Crystal & Space group & System & Method & Remark & Result \\
\hline
ZnTe & F-43m & In on Zn's site, charge +1, no free-carrier scattering, 1e20 defects/cm³ & HSE06 (partly with r2SCAN force constants) + T-matrix and Boltzmann transport & the same calculation in r2SCAN missed its lab check on dopants that give free carriers; the defect's scattering is probably a little low; the change in the bonds probably reaches beyond the atoms calculated & mean phonon relaxation rate due to defect scattering at 0.5 THz 0.029 ns⁻¹; mean phonon relaxation rate due to defect scattering at 1 THz 0.90 ns⁻¹; mean phonon relaxation rate due to defect scattering at 1.5 THz 17 ns⁻¹; mean phonon relaxation rate due to defect scattering at 2 THz 13 ns⁻¹ \\
wurtzite AlN & - & nickel-for-aluminum substitution (Ni_Al), net charge -2, 1 unpaired e⁻, 1E20 defects/cc, free-carrier scattering omitted & HSE06 (partly with r2SCAN force constants) + T-matrix and Boltzmann transport & the same calculation in r2SCAN missed its lab check on dopants that give free carriers; the defect's scattering is probably a little low; leaves out scattering by the defect's spin or reorientation; rough, as an atom is too loosely held to be harmonic & mean phonon relaxation rate due to defect scattering at 2 THz 3.7 ns⁻¹; mean phonon relaxation rate due to defect scattering at 3 THz 6.0 ns⁻¹; mean phonon relaxation rate due to defect scattering at 4 THz 50 ns⁻¹; mean phonon relaxation rate due to defect scattering at 6 THz 86 ns⁻¹; mean phonon relaxation rate due to defect scattering at 8 THz 130 ns⁻¹; mean phonon relaxation rate due to defect scattering at 12 THz 150 ns⁻¹ \\
beta-Ga2O3 & - & cerium-for-gallium substitution (Ce_Ga), 1×10²⁰ defects per cm³ on octahedral gallium sites, each of charge +1, ignoring scattering by free electrons and holes & HSE06 (partly with r2SCAN force constants) + T-matrix and Boltzmann transport & the same calculation in r2SCAN missed its lab check on dopants that give free carriers; the defect's scattering is probably a little low; the longest shear waves are probably too slow & mean phonon relaxation rate due to defect scattering at 1 THz 0.85 ns⁻¹ \\
ZnInGaO4 & R3m, no. 160 & iron-for-zinc substitution (Fe_Zn), ordered structure, charge state +1, 5 unpaired electrons, free-carrier scattering neglected, defect concentration 1 × 10²⁰ cm⁻³ & r2SCAN + T-matrix and Boltzmann transport & this method missed its lab check on dopants that give free carriers; the defect's scattering is probably a little low; leaves out scattering by the defect's spin or reorientation; the real, disordered material conducts heat much less well & mean phonon relaxation rate due to defect scattering at 0.5 THz 0.0024 ns⁻¹; mean phonon relaxation rate due to defect scattering at 1 THz 0.050 ns⁻¹; mean phonon relaxation rate due to defect scattering at 1.5 THz 0.42 ns⁻¹; mean phonon relaxation rate due to defect scattering at 2 THz 1.4 ns⁻¹ \\
zinc-blende SiC & - & cobalt interstitial (Co_i), 1 × 10^20 defects per cm^3, each with charge +1 and 2 unpaired electrons, no phonon scattering by free carriers & r2SCAN + T-matrix and Boltzmann transport & this method missed its lab check on dopants that give free carriers; the defect's scattering is probably a little low; leaves out scattering by the defect's spin or reorientation & mean phonon relaxation rate due to defect scattering at 2 THz 0.64 ns⁻¹; mean phonon relaxation rate due to defect scattering at 3 THz 7.4 ns⁻¹; mean phonon relaxation rate due to defect scattering at 4 THz 230 ns⁻¹; mean phonon relaxation rate due to defect scattering at 6 THz 140 ns⁻¹; mean phonon relaxation rate due to defect scattering at 8 THz 76 ns⁻¹; mean phonon relaxation rate due to defect scattering at 12 THz 96 ns⁻¹ \\